Simulation summary

## monoclinic AgTeSe₃ in C2/m
r2SCAN+rVV10 results
states at Fermi level with spin-orbit coupling: 0.06 per eV per atom

## monoclinic La₆Sb₂AsTe₃ in C2/m
r2SCAN+rVV10 results
quadrupole coupling size (As): 8.67 MHz
highest NQR line (As): 4.79 MHz

## hexagonal Nb₄AgSnC₂ in P6̄m2
r2SCAN results
bulk modulus: 167 GPa

## Zr6IrSe2 in P-62m
r2SCAN results
electrons per atom (filled shells, Zr 4d): 3.2
band centre from the Fermi level (filled shells, Zr 4d): -2.04 eV
electrons per atom (filled shells, Ir 5d): 7.8
band centre from the Fermi level (filled shells, Ir 5d): -3.58 eV
electrons per atom (filled shells, Se 4p): 4.4
band centre from the Fermi level (filled shells, Se 4p): -5.61 eV

## C18H17NO3S in P-1
r2SCAN+rVV10 shifted to the HSE06 gap results
refractive index at long wavelengths: 1.91
electronic permittivity: 3.66
refractive index at 589 nm: 2.04
birefringence at long wavelengths: 0.617
birefringence at 589 nm: 0.816
Abbe number: 7.1

## monoclinic LiCuSnS₃ in P2₁/m
r2SCAN shifted to the HSE06 gap results
refractive index at long wavelengths: 2.73
electronic permittivity: 7.46
refractive index at 589 nm: 3.18
birefringence at long wavelengths: 0.575
birefringence at 589 nm: 1.249
onset of direct absorption at 1 per μm: 1.19 eV

## rhombohedral Rb₆PbF₁₂ in R3̄
HSE06 results
calculated gap of one spin: 5.49 eV

## rhombohedral Mg₄Ni₅Sb₄ in R3m
r2SCAN results
resistivity times mean free path along worst axis: 24.4 ×10⁻¹⁶ Ω m²